DFT results

Calculations on cesium at the barium position (CsBa) in Ba₂AuAg₃Sn₄ (C222) (sublattice concentration 1/6) with r2SCAN+D3(BJ)-ATM (remark: doubtful: it includes the strain energy of another functional's geometry) yield a substitution energy of 2.18 eV.
With vdW-DF3-opt1, we obtain for the (110) surface of Pt3Au (P4/mmm) (5.9 Å film) a N(E) within ~0.2 eV of E_F of 1.493 states/eV per atom.